First-principles data

## In4Al4N2AsP5 (Imm2)
AM05 results
remark: doubtful: it includes the strain energy of another functional's geometry
mixing enthalpy with respect to Amm2 In<sub>2</sub>Al<sub>2</sub>NAs<sub>3</sub> and Amm2 In<sub>2</sub>Al<sub>2</sub>NP<sub>3</sub>: 4.035 meV/atom